Q: What does PBEsol give for the Mo-terminated A15 Mo3Si(001) / 7 F atoms per nm² / Mo2Si-terminated A15 Mo3Si(001) junction (bottom-up layer sequence, 0° between close-packed rows) (remark: the same calculation in r2SCAN missed its lab check; an idealized interface; a lower structure may exist)?
A: The work of separation W_sep at the weakest plane is 2.41 J m⁻².